Computed values

We ran DFT-r2SCAN on orthorhombic CaO5Sc2Sr in #26 (non-spin-polarized) and found that its formation energy is -3.5 eV/atom.
We ran DFT-r2SCAN on Rb2CuVO4 in P21/m and found that its formation energy is -2.1 eV/atom.
We ran DFT-r2SCAN on trigonal AgBi2RbSn in #156 and found that its formation energy is -0.2 eV/atom.
We ran DFT-r2SCAN on TiV3Pd8 in Pmmm and found that its formation energy is -0.4 eV/atom.